DFT results

transition-state theory on optB88-vdW//r2SCAN+rVV10 run on Cu2O(100) surface bearing 5.6 bridging OH groups per nm², representing the native oxide of copper, acetic acid adsorbed, 1.43 nm² cell (remark: not checked against measurements) finished: activation energy for molecular desorption from the Arrhenius equation at 250 °C = 0.80 eV, base-10 logarithm of the rate constant for desorption of the intact molecule in s⁻¹ at 150 °C = 7.7, base-10 logarithm of the rate constant for desorption of the intact molecule in s⁻¹ at 250 °C = 9.6, base-10 logarithm of the rate constant for desorption of the intact molecule in s⁻¹ at 350 °C = 10.8, base-10 logarithm of the rate constant for desorption of the intact molecule in s⁻¹ at 450 °C = 11.7
DD-RSH-CAM run on monoclinic YAl3N4 in #8, manganese-on-yttrium substitution, an ordered alloy (remark: less sure for a partly filled d or f shell; the carriers may be the host's own; a charge may not be stable; this method missed its lab check) finished: (+1/+3) charge transition level above the VBM = 0.44 eV, (+1/+3) charge transition level below the CBM = 3.83 eV
PBE0-D3(BJ)/SMD//B3LYP-D4 with 12 explicit outer waters run on aqueous-phase reaction [Hf(OH)2(H2O)6]²⁺ + H4SiO4 → [Hf(H3SiO4)(OH)(H2O)5]²⁺ + 2 H2O, ligand, in any protonation state: silicate (remark: not checked against measurements, and ωB97M-V/SMD's mean absolute error on binding constants is 1.8 log units) finished: logarithmic equilibrium constant log K at 25 °C = 4.4
LAK on r2SCAN geometries run on reduced-density amorphous InGaZnO4 (ρ = 5.53 g cm⁻³), O atom (bonded to 1 In, 1 Ga and 1 Zn; to 2 In, 1 Ga and 1 Zn without the defect; 2.19 Å from the defect) at an O vacancy holding one H (charge +1; as H on metal; the missing O was bonded to 2 In and 1 Ga; nearest metals In at 2.1 Å, In at 2.2 Å, Ga at 2.9 Å, Zn at 3.8 Å and Zn at 4.1 Å) (remark: such values missed their lab check; a learned potential made the glass) finished: oxygen-17 quadrupolar coupling C_Q = 4.08 MHz
rev-vdW-DF2//r2SCAN+rVV10 run on SiMe3Cl adsorbed on 4H-SiC(0001), with one OH on each top Si atom, coverage 1.02 per nm², intact (remark: not checked against measurements; an idealized termination) finished: adsorption energy (negative if bound) = -0.35 eV
r2SCAN ΔSCF on HSE06 geometries run on Al2O3/In0.5Ga0.5As(001) stack (As-terminated substrate), In atom (bonded to 1 O at 2.25 Å and 3 As at 2.59 to 2.65 Å; bonded to the added O; 5.5 Å into the In0.5Ga0.5As from the interface) at O on As's site with added H (charge 0; 4.4 Å into the In0.5Ga0.5As from the interface) in a stack (remark: atoms' shifts narrowly missed their lab check; one small model of the interface; the alloy is an ordered stand-in) finished: In 3d XPS peak shift towards higher binding energy from the mean peak position inside defect-free In0.5Ga0.5As = 0.34 eV
rev-vdW-DF2//r2SCAN+rVV10 run on LaCl3(10-10) slab, reaction La(py)2* + 3 Cl* → La vacancy + LaCl3(py)2(g) (py = pyridine) at a top La atom (originally bonded to 8 Cl), 1.96 nm² cell (remark: not checked against measurements; a state may be metastable) finished: energy to desorb the etch product = 3.78 eV
HSE06 (relaxed in HSE06) run on vacant O site in amorphous In–Ga–Zn oxide (In:Ga:Zn = 5:1:3), 168-atom sample no. 4, Fermi level at the conduction band minimum, against ½O2 (remark: a learned potential made the glass; not checked against measurements; corrected for the glass's own relaxation) finished: lowest defect formation energy over all sites, charge state +2 = 1.65 eV
rev-vdW-DF2 run on bare Mo(110) surface, ordered monolayer of the alkyne C20H38 (R-C≡CH → RCC* + ½ H2, R = octadecyl), 3.58 molecules per nm², 1 per cell (remark: this kind of calculation missed its lab check; such changes were mostly too negative) finished: WF shift vs. uncoated substrate = -0.88 eV
optB88-vdW//rev-vdW-DF2 run on reaction Ru(chd)(CO)* → Ru(CO)* + chd* on Ru(10-15), chd: 1,3-cyclohexadiene (remark: this method puts whole depositions too far uphill) finished: ΔrE for separately adsorbed species = -0.36 eV
RPBE run on CsCl-type IrAl (remark: not checked against measurements) finished: squared intraband plasma frequency in energy units, ħ²ω_p² = 18.9 eV²
HSE run on tungstenite (WS2) in #194, lithium-on-tungsten substitution (remark: this charge state isn't settled) finished: dNN(Li–S) at q = 0 = 2.45 angstrom, lithium displacement from the lattice site in the 0 charge state = 0.01 angstrom, dNN(Li–S) at q = -1 = 2.44 angstrom, lithium displacement from the lattice site in the -1 charge state = 0.02 angstrom, dNN(Li–S) at q = -2 = 2.44 angstrom, lithium displacement from the lattice site in the -2 charge state = 0.05 angstrom
B2GP-PLYP-D3(BJ)//ωB97X-D3(BJ) run on gaseous RuMeF3⁻, quartet, anion of: trifluoro(methyl)ruthenium finished: ΔEel(quartet → doublet) = 0.62 eV
r2SCAN ΔSCF on r2SCAN+rVV10 geometries run on amorphous Al2O3 with 7.2 OH groups/nm², Mo atom (in C8H25MoN4; bonded to 4 N, and to O of the surface) of reacted Mo(NMe2)4 (turned into C8H25MoN4 (with H from the slab, on O)), coverage 0.90 per nm² (remark: not checked against measurements; one small patch, and a learned potential made the glass; the surface is metastable, as it has a lower form; other products may be lower; less sure for a transition metal in a compound) finished: core-level Mo 3d5/2 binding-energy shift (relative to Mo bonded to 4 N in gaseous Mo(NMe2)4) = 1.09 eV, initial-state part of the Mo 3d5/2 shift (relative to Mo bonded to 4 N in gaseous Mo(NMe2)4) = 1.88 eV, final-state (screening) part of the Mo 3d5/2 shift (relative to Mo bonded to 4 N in gaseous Mo(NMe2)4) = -0.79 eV
HSE06 (relaxed in HSE06) run on an interstitial H2 molecule in amorphous In2O3 (remark: a learned potential made the glass; not checked against measurements) finished: standard deviation across sites adjoining voids of the lowest barrier height ΔE‡ for one-step relocation of H2 (net charge 0) = 0.37 eV, SD of min. single-hop barrier over void-adjacent sites (H2 → metal-bound H + OH, charge 0) = 0.03 eV
GGA-PBEsol run on Σ9 (111)/(-1-15)[1-10] asymmetric tilt grain boundary in bcc W (remark: not checked against measurements) finished: work of separation into two free surfaces = 5.25 J m⁻²
LDA on r2SCAN geometries run on cubic RhAl in #221, γ-line for a rigid shift of 1/2[1-11] on the (110) plane, under 2% compressive biaxial strain in the plane (remark: not checked against measurements) finished: generalized stacking fault energy (GSFE) at the end of the slip path, relaxed only normal to the fault plane = 1187 mJ/m²
r²SCAN run on amorphous phase of In-Ga-Zn-O with 1:3:2 cation stoichiometry, O atom (bonded to 1 In, 1 Ga and 1 Zn; 3.52 Å from the defect) at interstitial H (charge -1; as a hydroxyl; nearest metals Ga at 2.4 Å, Ga at 2.5 Å, Zn at 2.6 Å, Zn at 2.7 Å and In at 2.8 Å) (remark: such values missed their lab check; a learned potential made the glass; metals trap two of the electrons, and in HSE06 such forms are almost never as stable as charge +1) finished: oxygen-17 quadrupolar coupling C_Q = 4.27 MHz, electric-field-gradient (EFG) asymmetry η = 0.62
ωB97M-V/SMD//B3LYP-D4 run on second transition state in the aqueous cleavage of the Si-Si bond of SiH(OSiH3)(SiH3)-SiH3 (a cluster model of silicon's native oxide) by HF2⁻, 3 further explicit waters, etchant at 1 mol/L, associative path; at this point: Si-Si breaks finished: charge of the central Si in Knizia's intrinsic atomic orbital scheme = 1.26 e, IAO partial charge of the leaving silicon atom = -0.28 e
scalar-relativistic CCSD(T) run on an isolated pair of neutral Ti and Cu atoms, lowest electronic state found, relative to the separate atoms (remark: not checked against measurements) finished: E_int at R = 0.2 Å = 11659.7 eV, E_int at R = 0.25 Å = 7081.9 eV, E_int at R = 0.3 Å = 4552.4 eV, E_int at R = 0.35 Å = 3090.5 eV, E_int at R = 0.4 Å = 2197.3 eV, E_int at R = 0.45 Å = 1587.6 eV
r2SCAN+rVV10 run on substrate-free HfO2 film 6 cation layers thick, cut parallel to the (110) plane of the tetragonal P42/nmc crystal, indexed on a 3.6 × 3.6 × 5.2 Å cell, at +3% biaxial strain, bare, held to its symmetry (remark: not checked against measurements; keeps its phase only while its symmetry is held) finished: average bond distance in metal layer 1 counting inward from the surface (mean of top and bottom) = 2.096 angstrom, average bond distance in metal layer 2 counting inward from the surface (mean of top and bottom) = 2.149 angstrom, average bond distance in metal layer 3 counting inward from the surface (mean of top and bottom) = 2.137 angstrom
transition-state theory on r2SCAN+rVV10 run on a-SiOₓ (x = 1.75, Si40O70 model), one Ar atom, at one cell's bottleneck, in a ring of 7 Si and 7 O atoms, centred 1.96 Å from the nearest atom of the undisturbed glass, closest contact Ar to O 2.60 Å (remark: not checked against measurements; the glass is a bond-switching model; may hold only below about 10^5 Pa; uncertain by an order of magnitude or more; a real film may be far more permeable) finished: base-10 logarithm of the gas permeability of that cell in mol/(m·s·Pa) at 25 °C in the dilute limit = -33.8
rev-vdW-DF2 run on NiSi(010) slab with one Ge atom substituted at the Si site 3.3 Å below its Ni/Si-terminated surface, axes b < a < c finished: height h of Ge above the top atoms of the bare surface = -3.28 angstrom, distance of Ge from the ideal lattice position = 0.05 angstrom, nearest Ge–Ni separation = 2.32 angstrom, nearest Ge–Si separation = 2.72 angstrom, Bader charge on Ge = 0.24 e, largest host-lattice atomic displacement u_max = 0.09 angstrom
binary-encounter-Bethe (BEB) theory on Hartree-Fock orbitals with an ωB97M-V threshold run on gaseous HfPhCl3, name: trichloro(phenyl)hafnium (remark: not checked against measurements; Hartree-Fock's electronic state may differ from DFT's) finished: ionization rate constant Kiz for Maxwellian electrons at Te = 2 eV = 5.6e-16 m³/s, ionization rate constant Kiz for Maxwellian electrons at Te = 3 eV = 4.7e-15 m³/s, ionization rate constant Kiz for Maxwellian electrons at Te = 5 eV = 3.1e-14 m³/s, ionization rate constant Kiz for Maxwellian electrons at Te = 10 eV = 1.7e-13 m³/s
HSE06 ΔSCF on r2SCAN geometries run on CaF2 in Fm-3m, Y on Ca's site, charge +1, atom: F with 1 Y at 2.28 Å and 3 Ca at 2.41 to 2.42 Å, 2.3 Å from the defect (remark: such values missed their lab check, which had only other elements) finished: change in fluorine 1s binding energy from its perfect-crystal value = 1.00 eV
r2SCAN ΔSCF on r2SCAN+rVV10 geometries run on bare CoSi2(111) slab whose topmost trilayer is Si–Co–Si, surface Si atom (bonded to 3 Co and Si, and to Mo of the adsorbate; 0.1 Å above the adsorbate-free surface's top heavy atom) beside intact adsorbed Mo(CO)6, coverage 0.91 per nm² (remark: its lab check passed, but had no case like this; at best metastable, as a reacted form is lower) finished: Fermi-referenced Si 2p3/2 XPS binding energy calibrated to a single measured peak = 99.02 eV, Si 2p3/2 binding energy shift relative to the substrate peak = -0.37 eV, initial-state term of ΔEB(Si 2p3/2) relative to the substrate line = -0.13 eV, final-state contribution to the Si 2p3/2 core-level shift relative to the substrate peak = -0.24 eV
HSE06-D3(BJ)//r2SCAN+rVV10 with a ωB97M-V cluster correction run on (0001)-oriented β-Si3N4 covered by OH and NH species at respective areal densities of 6.0 and 6.0 per nm², etch step (*N)SiF3 + HF(g) + H2O(g) → *NH + H2O(g) + SiF4(g) (HF breaking the last Si-N back bond, with H2O as the proton's relay; once the site has reacted with 2 HF), 1.50 nm² cell (remark: not checked against measurements; the surface is metastable, as it has a lower form) finished: ΔE_ads of the co-adsorbed reactant pair (negative if favorable) = -1.12 eV, reaction energy from separated reactants to separated products = -0.81 eV, ΔE (separated reactants → adsorbed products) = -1.66 eV, desorption energy E_des of both gas-phase products = 0.85 eV
CCSD(T)//ωB97X-D3(BJ) run on gas-phase dissociation BH2(SMe) → BH(SMe) + H (remark: not checked against measurements) finished: ΔE_diss(0 K) = 4.39 eV
rev-vdW-DF2 on r2SCAN+rVV10 geometries run on glassy SiO2, reaction Si-O + H2S → Si-SH + H-O of one molecule with one Si-O bond, at one 1.63 Å bond picked for a low transition state, with the attacked Si bonded to 4 O, and the leaving O to 2 Si at an angle of 117° to the bond (remark: barely checked against measurements; a learned potential made the glass; probably about 0.2 eV too low, to judge by coupled cluster on molecules) finished: barrier height ΔE‡ relative to the infinitely separated molecule and glass = 1.01 eV, ΔE‡ relative to the molecule's lowest minimum beside the bond = 1.20 eV
rev-vdW-DF2 run on the reaction NH* → H* + N* on Rh(111) precovered with 4.0 C per nm², 1.01 nm² cell (remark: this method missed its lab check on clean surfaces' barriers; the layer rearranges into a higher form than its reference, and a lower one may exist) finished: barrier height from the adsorbed reactant to the transition state = 1.20 eV
r²SCAN run on hexagonal InN in #186, edge-type threading dislocation, Burgers vector 1/3⟨11-20⟩, line along [0001], glide plane (1-100), core structure: 5/7 ring, dipole array with cores 19 Å apart (remark: this method missed its lab check; the cell has little or no gap, so it may not be converged) finished: core energy relative to the lowest-energy core structure in r2SCAN = 0.012 eV/Å
r2SCAN + SOC + a Boltzmann size-effect model run on ZrSi2-type LuGe2, averaged over orientations, single crystal with fully diffuse surfaces (remark: not checked against measurements; its bulk resistivity comes from a calculation that missed its lab check) finished: ρ_film (5 nm, 295 K) = 44.2 uOhm cm, ρ_film (10 nm, 295 K) = 36.3 uOhm cm, ρ_film (20 nm, 295 K) = 32.3 uOhm cm, ρ_film (50 nm, 295 K) = 30.1 uOhm cm